DFT results

When LiCmW2O8 (P-1) is calculated with r²SCAN shifted to the HSE06 gap, the refractive index in the long-wavelength limit is 2.06, the high-frequency dielectric constant ε_∞ is 4.26, the RI at 589 nm is 2.11, the birefringence in the long-wavelength limit is 0.080, the double refraction for 589 nm light is 0.089 and the Abbe number is 32.